r2SCAN shifted to the HSE06 gap gives LiIn2S3Br (R-3m, No. 166) a refractive index at 589 nm (across c) of 2.38 and a refractive index at 589 nm (along c) of 2.42.